First-principles data

With DD-PBE0 on HSE06 geometries, we obtain for F incorporated on the O sublattice complexed with an O vacancy (F_O–V_O) in hexagonal lanthana (charge -3, spin 1, on the O site with 6 La at a mean 2.73 Å and the O site with 4 La at a mean 2.39 Å, about C1 symmetry) (remark: the ground state is unsure) a sum of F atomic spin populations of 0.07 electrons, a sum of La atomic spin populations of 1.30 electrons and a sum of O atomic spin populations of 0.63 electrons.
With hybrid DFT (HSE06), we obtain for F incorporated on the O sublattice complexed with Ti incorporated on the Hf sublattice (F_O–Ti_Hf) in hafnia (Pca21, #29) (charge +2, spin 1/2, on the O site with 3 Hf at a mean 2.10 Å, about C1 symmetry) (remark: the electron may be partly the host's own) a sum of F atomic spin populations of 0.00 electrons, a sum of Hf atomic spin populations of -0.02 electrons, a sum of O atomic spin populations of 1.06 electrons and a sum of Ti atomic spin populations of -0.04 electrons.